## all-amorphous SiO2-on-InGaZnO4 stack, O atom (bonded to 2 In at 2.07 to 2.11 Å and 1 W at 2.22 Å; bonded to the added W; 6.0 Å into the amorphous InGaZnO4 from the other interface) at W on Ga's site with added H (charge +4; 6.8 Å into the amorphous InGaZnO4 from the interface) in a stack
HSE06 results
remark: one small model of the interface; includes a wider rearrangement of the stack; an unsure alignment
ground-state O partial charge from intrinsic atomic orbitals: -0.89 e

## SiO2/GaN structure with polar interfaces, O atom (bonded to 1 Si at 1.60 Å and 1 Ga at 1.80 Å with an angle of 119°; 5.8 Å from the defect's centre; 1.1 Å into the amorphous SiO2 from the interface at the Ga face (0001) of GaN) at an O vacancy with added H (charge +1; 0.9 Å into the amorphous SiO2 from the interface at the Ga face (0001) of GaN) in a stack
HSE06 results
remark: one small model of the interface
ground-state O partial charge from intrinsic atomic orbitals: -0.88 e